DFT results

crystal, symmetry, method, average nearest-neighbor distance at the 3-coordinate Bi site [Å]
LaBiH2I4, C2/m, rVV10, 2.380
GeBiSe, C2/m, r²SCAN+D3(BJ), 2.849
bismuth sulphide, P2_1/c, r²SCAN+D3(BJ), 2.701